Calculations on the reaction C2H5* → C2H5(g) (desorption of a radical) at a surface In atom on otherwise adsorbate-free InAs(110) surface (a neighbouring As bears nothing, 1.57 nm² cell) with rev-vdW-DF2//r2SCAN+rVV10 (remark: not checked against measurements) yield a desorption reaction energy of 0.93 eV.